| compound | case | functional | remark | result |
|---|---|---|---|---|
| amorphous phase of Si<sub>4</sub>O<sub>5</sub>N<sub>2</sub> | reaction Si-N + HBr → Si-Br + H-N of one molecule with one Si-N bond, molecule alongside, prior to cleavage of one 1.62 Å bond chosen for its low-lying saddle point, between the attacked Si (bonded to 4 N) and the leaving N (bonded to 2 Si, angle at N 142°) | r2SCAN+rVV10 | a learned potential made the glass | d(Si–N) between the attacked and leaving atoms 1.62 Å; Si(attacked)–Br(molecule) distance 4.52 Å; distance between the Br of the molecule and the transferred H 1.43 Å; distance d(N–H) between the leaving and transferred atoms 4.41 Å |
| cyclo[C(CH<sub>2</sub>O)CHCHCHCH] surface species on rhodium (100) | - | rev-vdW-DF2 | - | nearest surface Rh distance from adsorbate O 2.07 Å; nearest surface Rh distance from adsorbate C 2.14 Å; internal O-C bond length of the adsorbate 1.43 Å; maximum C-C bond length within the adsorbate 1.51 Å |